DFT results

the gas-phase protolysis Ru(acac)2(CO)2 + HCOOH → Ru(HCOO)(acac)(CO)2 + Hacac (Hacac: acetylacetone (enol), acac: acetylacetonate) was studied in ωB97X-D3(BJ), where its Ru–O interatomic distance for the bond that reacts in the first reactant equals 2.05 Å, its first-reactant Mayer bond order for the Ru–O bond that undergoes reaction equals 0.96, its q_Hirshfeld(Ru) in the first reactant equals 0.45 e, its separation between the H and O atoms of the second reactant's reacting bond equals 0.97 Å and its MBO(H–O) for the reacting bond in the second reactant equals 0.95.